Simulation summary

1. orthorhombic copper monotelluride: HSE06+D3(BJ) lowest q = 0 optical phonon frequency ν_opt (minus sign if imaginary) 69.44 cm⁻¹
2. Fe4BiAs (Imma): optB88-vdW electronic density of states near the Fermi level (within about 0.4 eV) 0.798 states/eV per atom, spin polarization around the Fermi energy -28.04 %, largest on-site spin moment 2.655 μB
3. Ge3P2As (C2/m): DFT-PBEsol avg. NN distance at the Ge site (4 neighbors) 2.420 Å
4. AgCs2AlF6 (Fm-3m): DFT-HSE06 calculated smallest direct gap 5.645 eV